Task: estimate the DFT (r2SCAN) result for an O atom (bonded to 3 In and 1 Ga; 2.94 Å from the defect) at an O vacancy (charge +2; the missing O was bonded to 1 In, 1 Ga and 2 Zn; nearest metals Zn at 2.1 Å, Zn at 2.3 Å, In at 2.5 Å, Zn at 3.0 Å and Ga at 3.1 Å) in amorphous InGaZnO4 quenched at 3 K/ps (remark: not checked against measurements; a learned potential made the glass; includes a lasting rearrangement of the glass; without the cell's charged background, about 0.2 eV higher per unit of positive charge; with the core hole its sign may differ).
Answer: initial-state O 1s binding-energy shift (relative to its element's mean in the defect-free film) 0.06 eV and initial-state O 1s binding-energy shift (relative to the same atom without the defect) -0.16 eV

Q: What does r2SCAN+rVV10 give for a free-standing fluorite (Fm-3m) CeO2(110) slab with 5 cation layers (without adsorbed species) (remark: not checked against measurements)?
A: The mean bond length in cation layer 1 (counted from the surface, mean of both faces) is 2.276 Å, the mean bond length in cation layer 2 (counted from the surface, mean of both faces) is 2.354 Å and the mean bond length in cation layer 3 (counted from the surface, mean of both faces) is 2.348 Å.

Q: What does ωB97M-V without VV10//ωB97X-D3(BJ) give for gaseous ZrBr (name: zirconium monobromide) (remark: a ground state's spin is unsure)?
A: The dipole moment is 4.21 D.

Q: What does B2GP-PLYP-D3(BJ)//ωB97X-D3(BJ) give for electron-impact cracking of SiH2Br2 gas to SiH2Br⁺ + Br + 2e⁻ (remark: not checked against measurements)?
A: The thermochemical threshold energy at 0 K is 11.61 eV.

Q: What does HISS give for a substitutional beryllium dopant in c-Si (total magnetic moment 1 μB for q = -1 and 0 μB for q = -2)?
A: The mass-weighted displacement ΔQ between the charge states (-1/-2) is 1.23 amu^½ Å and the largest displacement of an atom between the charge states (-1/-2) is 0.13 Å.

Q: What does DFT (r2SCAN) give for a free-standing [111] NW (diameter 0.42 nm) of Al1 Mo3 (Pm-3n) (8-atom Al2Mo6 repeat unit, axial transport at 300 K) (remark: not checked against measurements; partly reconstructed from the ideal cut; magnetic here, unlike the bulk, perhaps spuriously; functionals differ widely on its moments; its moments gain little, and may vanish with more k-points)?
A: The ballistic conductance (Fermi level shifted by -0.2 eV) is 0.814 G₀, the ballistic conductance (Fermi level shifted by -0.1 eV) is 0.501 G₀, the ballistic conductance (Fermi level shifted by +0.1 eV) is 0.495 G₀ and the ballistic conductance (Fermi level shifted by +0.2 eV) is 0.980 G₀.

Q: What does hybrid DFT (HSE06) give for shandite-type Ni3In2S2 (DFT-r2SCAN optimised crystal structure)?
A: The product ρλ of resistivity and mean free path (constant mean free path, along a) is 18.3 ×10⁻¹⁶ Ω m², the product ρλ of resistivity and mean free path (constant mean free path, along c) is 40.1 ×10⁻¹⁶ Ω m² and the product ρλ of resistivity and mean free path (constant mean free path, from the conductivity's mean over directions) is 22.4 ×10⁻¹⁶ Ω m².

Task: estimate the r2SCAN+rVV10 result for Si-doped, O-deficient polar orthorhombic Pca2_1 HfO2 with Si on 3.12% of cation sites and uncompensated vacancies on 1.56% of O sites (stress-free, one Hf31SiO63 SQS, most favourable unconstrained ferroelectric reversal path identified in a cell of 32 f.u.) (remark: not checked against measurements; the saddle is unconfirmed; a path that begins at a vacancy wasn't tried).
Answer: switching barrier 86.5 meV per formula unit

Q: What does ωB97M-V//ωB97X-D3(BJ) give for gaseous AsMe(iPr) (name: isopropyl(methyl)arsenic) (remark: not checked against measurements)?
A: The adiabatic ionization energy is 7.32 eV.

Q: What does LAK on r2SCAN geometries give for a Ga atom (bonded to 4 O; 3.60 Å from the defect) at an O vacancy holding one H (charge -1; as H on metal; the missing O was bonded to 2 Ga and 1 Zn; nearest metals Ga at 1.2 Å, Ga at 1.8 Å, Zn at 2.5 Å, Ga at 3.3 Å and Ga at 3.3 Å) in non-crystalline Ga-Zn oxide of metal composition Ga:Zn = 5:1 (remark: such values missed their lab check; a learned potential made the glass; metals trap two of the electrons, and in HSE06 such forms are almost never as stable as charge +1)?
A: The quadrupole coupling C_Q of ⁷¹Ga is -14.4 MHz.

Q: What does HSE06-D3(BJ)//r2SCAN+rVV10 with a ωB97M-V cluster correction give for the etch step (*O)SiF3 + HBr(g) → *OH + SiBrF3(g) (HBr breaking the last Si-O back bond; once the site has reacted with 1 HF) on SiO2(0001) (α-quartz, 9.7 geminal SiOH/nm²) (1.44 nm² surface cell) (remark: not checked against measurements)?
A: The adsorption energy before reaction (negative if bound) is -0.25 eV, the reaction energy (from the separated reactants to the separated products) is 0.42 eV, the reaction energy (from the separated reactants to the adsorbed products, before desorption) is -0.01 eV and the desorption energy of the gaseous product is 0.43 eV.

Q: What does r2SCAN+rVV10 give for the reaction Si-CH3 + H2 → Si-H + CH4 of one molecule with one Si-CH3 bond in hydrogenated amorphous silicon carbide (SiC:H) with 42% H (modelled as Si40C44H60) (mean over 3 typical bonds) (remark: barely checked against measurements; the glass is a bond-switching model; probably about 0.2 eV too low, to judge by coupled cluster on molecules)?
A: The transition-state energy (relative to the free gas and the empty glass) is 2.92 eV and the activation barrier (from the molecule's lowest state beside the bond) is 2.83 eV.

Q: What does DFT (r2SCAN) give for Hf on Ga's site next to interstitial H in beta-Ga2O3 (C2/m) (charge 0, at a 6-fold site of Ga, Cs symmetry, local vibrational mode: the 2nd highest of 3)?
A: The isotope shift of the harmonic wavenumber (D in place of the defect's H) is -336.1 cm-1, the harmonic H/D wavenumber ratio (D in place of the defect's H) is 1.350 and the isotope shift of the harmonic wavenumber (¹⁸O in place of ¹⁶O at an O 2.26 Å from the defect's H) is -3.3 cm-1.

Q: What does DFT (r2SCAN) give for near-interface W_Ga plus H in an a-SiO2/a-InGaZnO4 stack (d_int = 2.7 Å (in a-InGaZnO4, from interface #1)) (remark: one site in one model; one charge is only metastable; the glass itself may hold the carrier; includes a wider rearrangement of the stack; the same calculation in HSE06 missed its lab check)?
A: The transition level above valence band of amorphous InGaZnO4 (+2/+1) is 2.02 eV.

Task: estimate the RPBE//rev-vdW-DF2 result for the elementary step CHCHCHCHC* + O* → CCHCHCHC* + OH* on Ru(10-15) (remark: not checked against measurements).
Answer: reaction energy (each species adsorbed separately) -0.42 eV

Task: estimate the ωB97M-V/SMD//B3LYP-D4 result for Sc–N bond scission in Sc(OH)2(H2O)-NHSc(OH)2(H2O), a molecular model of ScN, via acidic hydrolysis with H3O⁺ in water (with 3 extra water molecules treated explicitly, 1 mol L⁻¹ etchant, via hydrolysis) (remark: this method missed its lab check; the change with temperature is unreliable; the metal has fewer neighbors than in many solids, so may react far more easily than its film; the metal may hold too few waters; ωB97M-V's barriers on metals are below measured ones; forms with a further bridge, which can be much lower, were left out).
Answer: Gibbs energy barrier at 80 °C (largest rise from the reactants or any minimum reached first) 61.5 kJ/mol, log10 of the Eyring rate per bond in s⁻¹ (80 °C, 1 mol/L of etchant) 3.8, Gibbs energy barrier at 160 °C (largest rise from the reactants or any minimum reached first) 64.1 kJ/mol and log10 of the Eyring rate per bond in s⁻¹ (160 °C, 1 mol/L of etchant) 5.2

Task: estimate the scalar-relativistic CCSD(T) result for an isolated pair of neutral Cr and Cs atoms (lowest electronic state found, relative to the separate atoms) (remark: not checked against measurements).
Answer: interaction energy (1 Å apart) 173.5 eV, interaction energy (1.1 Å apart) 113.7 eV, interaction energy (1.2 Å apart) 76.82 eV, interaction energy (1.3 Å apart) 51.98 eV, interaction energy (1.4 Å apart) 35.21 eV and interaction energy (1.6 Å apart) 16.78 eV

Q: What does CCSD(T)//ωB97X-D3(BJ) give for gaseous SnH2Br2 (name: dibromodihydridotin) (remark: not checked against measurements)?
A: The vertical ionization energy is 10.64 eV, the adiabatic ionization energy is 10.02 eV, the vertical electron affinity is 0.07 eV, the adiabatic electron affinity is 1.51 eV and the anion vertical detachment energy is 2.97 eV.

Task: estimate the r2SCAN + transition-state theory with r2SCAN vibrations result for Au_Al-V_Al pair in Al2 Au1 (Fm-3m) (remark: this method missed its lab check on diffusion in compounds).
Answer: log10 of the defect's own diffusion coefficient in cm²/s at 300 °C -11.1

Task: estimate the r2SCAN+rVV10//rev-vdW-DF2 result for splitting of chemisorbed SiIOH into adsorbed SiOH and an iodine adatom on Si-terminated MoSi2(112) with the tetragonal structure (remark: not checked against measurements; the surface itself rearranges).
Answer: reaction energy (each species adsorbed separately) -0.32 eV

Task: estimate the DLPNO-CCSD(T)/CBS//B3LYP-D4 plus ωB97M-V/SMD solvation result for the aqueous reaction with reactants H2O2 and Ge(OH)3(OSiH3) and products Ge(OH)3(OOH) and SiH3(OH) (un-ionized molecules at 1 M in pure water, without explicit solvation) (remark: checked against only a few measurements).
Answer: Gibbs energy of reaction at 25 °C 21.1 kJ/mol

Q: What does HSE06//r2SCAN+rVV10 give for the removal of one surface atom as NH3(g) on β-Si3N4(0001) slab functionalized with F (6.0 nm⁻²) and NH (6.0 nm⁻²), with HF subsequently adsorbed at 0.7 nm⁻² (1.50 nm² surface cell) (remark: not checked against measurements; an upper bound)?
A: The removal energy (at the easiest site found, with any ligands taken from the surface) is 7.08 eV.

Q: What does ωB97M-V/C-PCM//B3LYP-D4 give for Si-O scission by H3PO4 (aqueous, HSQ cluster model SiH2(OSiH3)-OSiH3) (3 additional explicit water molecules, 1 M etchant, associative pathway, not the lowest path found) (remark: this method missed its lab check)?
A: The Gibbs energy barrier at 25 °C (largest rise from the reactants or any minimum reached first) is 82.9 kJ/mol.

Task: estimate the DFT (r2SCAN) result for polar orthorhombic (Pca21) Hf0.5Zr0.5O2 with La on 6.25% of the cation sites and compensating vacancies on 1.56% of the O sites ((111) film at +1% biaxial strain, one quasi-random Hf15Zr15La2O63 cell, single domain, axis 1 the long one and 3 along the polarization as counted from fluorite) (remark: not checked against measurements).
Answer: piezoelectric constant d33,f of a clamped film (along its normal) -2.99 pm/V

Q: What does ωB97M-V//ωB97X-D3(BJ) give for the gas-phase dissociation Cu(OiPr)⁻ → Cu⁻ + OiPr (remark: not checked against measurements)?
A: The dissociation energy at 0 K is 2.54 eV.

Task: estimate the PBE0-D3(BJ)//ωB97X-D3(BJ) result for the gas-phase dissociation CoMe2 → CoMe + CH3 (remark: not checked against measurements).
Answer: bond dissociation energy at 0 K 2.11 eV

Q: What does optB88-vdW//rev-vdW-DF2 give for the cleavage of one Al–Cl bond of Al(acac)Cl2* to yield Al(acac)Cl* and Cl* on the Al/Co-terminated (110) surface of CoAl (acac: acetylacetonate) (remark: the same calculation in rev-vdW-DF2 missed its lab check; the saddle has no imaginary mode on a rigid slab)?
A: The activation barrier from the adsorbed reactant is 0.29 eV and the energy of the transition state relative to the gas-phase reactant is -1.71 eV.

Task: estimate the DFT (PBEsol) result for a single Mo adatom on W(110) with Cr in a quarter of its top layer (remark: the added element's arrangement is assumed).
Answer: distance to the nearest W atom (at the easiest hop's saddle) 2.36 Å, height above the clean surface's outermost atom (at the easiest hop's saddle) 1.87 Å, Bader charge (at the easiest hop's saddle) -0.05 e and magnitude of its Hirshfeld spin moment (at the easiest hop's saddle) 0.00 μB

Q: What does r2SCAN-D4//ωB97X-D3(BJ) give for electron-impact ion-pair formation from gas-phase C2F5CH2OH giving CF3CF2CHOH⁺ and H⁻ (parent molecule: 2,2,3,3,3-pentafluoro-1-propanol) (remark: not checked against measurements)?
A: The thermochemical threshold energy at 0 K is 11.39 eV.

Task: estimate the RPBE on rescaled r2SCAN geometries result for Al1 Ru1 (Pm-3m) (remark: not checked against measurements).
Answer: bulk ballistic conductance per area at 300 K (along [100]) 1.24 ×10¹⁵ S/m²

Task: estimate the hybrid DFT (HSE06) result for Li (Im-3m) (remark: not checked against measurements).
Answer: Fermi surface area summed over both spins 31.6 Å⁻², mean Fermi velocity 10.4 ×10⁵ m/s and density of states at the Fermi level 0.398 states/(eV atom)

Q: What does PBE0-D3(BJ)//ωB97X-D3(BJ) give for the gas-phase ligand exchange Ir(acac)(CO)2 + SiH(CH3)3 → IrH(CO)2 + Si(CH3)3(OC(CH3)(CHC(CH3)(O))) (acac: acetylacetonate) (remark: not checked against measurements)?
A: The reaction enthalpy at 298 K is 135.6 kJ/mol.